DFT-r2SCAN gives MgGa (space group P4/mmm) a bulk resistivity times mean free path along the axis where the product is largest of 8.38 ×10⁻¹⁶ Ω m². DFT-r2SCAN gives Y2Rh2In (space group C2/c) a bulk resistivity times mean free path along the axis where the product is largest of 33.9 ×10⁻¹⁶ Ω m². DFT-r2SCAN predicts that Sc5PS4 (space group Immm) has a bulk resistivity times mean free path along the axis where the product is largest of 12.9 ×10⁻¹⁶ Ω m². DFT-r2SCAN predicts that NbPd12Cu3 (space group P4/mmm) has a bulk resistivity times mean free path along the axis where the product is largest of 30.0 ×10⁻¹⁶ Ω m². DFT-r2SCAN gives Eu2Pt3CuSi4 (space group P-4m2) a bulk resistivity times mean free path along the axis where the product is largest of 30.8 ×10⁻¹⁶ Ω m². DFT-r2SCAN gives VRh6Ga (space group P4/mmm) a bulk resistivity times mean free path along the axis where the product is largest of 14.0 ×10⁻¹⁶ Ω m². r2SCAN+rVV10 gives HfTaTe4 (space group P2/m) a bulk resistivity times mean free path along the axis where the product is largest of 231 ×10⁻¹⁶ Ω m². r2SCAN+rVV10 predicts that Y4SiTe2Se (space group P2/m) has a bulk resistivity times mean free path along the axis where the product is largest of 36.1 ×10⁻¹⁶ Ω m². DFT-r2SCAN gives CaY5Ag6 (space group Cmmm) a bulk resistivity times mean free path along the axis where the product is largest of 16.6 ×10⁻¹⁶ Ω m². DFT-r2SCAN gives Sr2MgZn3Si4 (space group P-4m2) a bulk resistivity times mean free path along the axis where the product is largest of 143 ×10⁻¹⁶ Ω m². DFT-r2SCAN predicts that Ti5Mn4Au (space group P4/mmm) has a bulk resistivity times mean free path along the axis where the product is largest of 15.9 ×10⁻¹⁶ Ω m² and a spin polarisation of the current of 0.0 %. DFT-r2SCAN predicts that NiAl5 (space group I4/mcm) has a bulk resistivity times mean free path along the axis where the product is largest of 23.9 ×10⁻¹⁶ Ω m². DFT-r2SCAN predicts that SrCuGe (space group P-6m2) has a bulk resistivity times mean free path along the axis where the product is largest of 38.1 ×10⁻¹⁶ Ω m². DFT-r2SCAN gives Ag2Au3Zn2 (space group C2/m) a bulk resistivity times mean free path along the axis where the product is largest of 12.4 ×10⁻¹⁶ Ω m². DFT-r2SCAN gives CaLaAg (space group P-62m) a bulk resistivity times mean free path along the axis where the product is largest of 39.0 ×10⁻¹⁶ Ω m² and a spin polarisation of the current of 15 %. DFT-r2SCAN predicts that Ta3Fe4Ga (space group R-3m) has a bulk resistivity times mean free path along the axis where the product is largest of 42.0 ×10⁻¹⁶ Ω m². DFT-r2SCAN predicts that NdZnTl (space group P6_3/mmc) has a bulk resistivity times mean free path along the axis where the product is largest of 51.5 ×10⁻¹⁶ Ω m². DFT-r2SCAN predicts that Ti2Rh (space group Cmcm) has a bulk resistivity times mean free path along the axis where the product is largest of 22.5 ×10⁻¹⁶ Ω m² and a spin polarisation of the current of -2 %. r2SCAN+rVV10 gives Ba2Au2Sb (space group C2/m) a bulk resistivity times mean free path along the axis where the product is largest of 103 ×10⁻¹⁶ Ω m². r2SCAN+rVV10 predicts that La3SeS3 (space group R-3) has a bulk resistivity times mean free path along the axis where the product is largest of 45.5 ×10⁻¹⁶ Ω m². DFT-r2SCAN gives NbPd12Sn3 (space group P4/mmm) a bulk resistivity times mean free path along the axis where the product is largest of 149 ×10⁻¹⁶ Ω m². DFT-r2SCAN predicts that LaYSi3 (space group Cmcm) has a bulk resistivity times mean free path along the axis where the product is largest of 38.2 ×10⁻¹⁶ Ω m². DFT-r2SCAN predicts that NpCu4Al8 (space group I4/mmm) has a bulk resistivity times mean free path along the axis where the product is largest of 27.3 ×10⁻¹⁶ Ω m². DFT-r2SCAN gives CoNiPt4 (space group P4/mmm) a bulk resistivity times mean free path along the axis where the product is largest of 10.6 ×10⁻¹⁶ Ω m² and a spin polarisation of the current of 32 %.